compound	symmetry	system	method	remark	result
OScSi	#166	-	DFT (PBEsol)	-	cell volume per atom 14 Å^3/atom
sodium indate	#166	-2.4% uniaxial strain along [1-100]	DFT (PBEsol)	-	cell volume per atom 12 Å^3/atom
ZrTiO4	I41md	at 12 GPa	rigid-ion Morse (force field)	-	cell volume per atom 11 Å^3/atom
Ga6InP4Sb3	#8	+0.5% uniaxial strain along [010]	r2SCANh	-	photon energy at which the absorption coefficient reaches 10 μm⁻¹ 2.340 eV; reflectance at 589 nm 34.75 %; refractive index at a wavelength of 589 nm 3.849; extinction coefficient k at 589 nm 0.290; refractive index at a wavelength of 193 nm 1.414; extinction coefficient k at 193 nm 2.863
ordered Cd0.4Zn0.6Se0.6Te0.4	#160	on the lattice of Hg2Zn3Se3Te2	DFT (r2SCAN)	-	mean nearest-neighbor separation 2.577 Å; mean bond length between the Cd site and its 4 nearest neighbours 2.690 Å
NV4	#221	-	DFT (LDA)	-	cell volume per atom 11 Å^3/atom
Pd3Pt3Rh2	#21	-	r2SCAN+SOC	-	cell volume per atom 15 Å^3/atom
In2Te	#8	-	DFT (PBEsol)	doubtful	electronic density of states near the Fermi level (within about 0.2 eV) 0.243 states/eV per atom
Al3NiRu2	#123	-	PET-OMat-S (machine-learned potential)	-	cell volume per atom 13 Å^3/atom
Bi4SiTe7	#164	at 4 GPa	BEEF-vdW	-	cell volume per atom 32 Å^3/atom
CuIn3Sr	#107	-	DFT (r2SCAN)	-	length of lattice vector a 4.578 Å; unit-cell edge length c 11.87 Å; ρ 6.619 g/cm^3; mean nearest-neighbor separation 2.793 Å
antimony selenide	#166	at 2 GPa	hybrid DFT (HSE06)	doubtful	electronic density of states near the Fermi level (within about 0.2 eV) 0.424 states/eV per atom
MgNiO6Sn2	#146	-	hybrid DFT (HSE06)	doubtful: it includes the strain energy of another functional's geometry	formation enthalpy -1.8 eV per atom
Si	Ia-3	+3.6% uniaxial strain along [001], other dimensions held	modified Tersoff (force field)	-	E(ε) − E(0) 5.498 meV/atom; uniaxial normal stress (compression negative) 2.617 GPa
OsTa2	#164	-	DFT (r2SCAN)	-	ρ 18.52 g/cm^3; mean nearest-neighbor separation 2.741 Å; length of lattice vector a 4.469 Å; unit-cell edge length c 2.862 Å; mean bond length between the Ta site and its 14 nearest neighbours 2.962 Å
NiAg2Mn2O6	R3	at 2 GPa	DFT (r2SCAN)	-	computed E_g 1.5 eV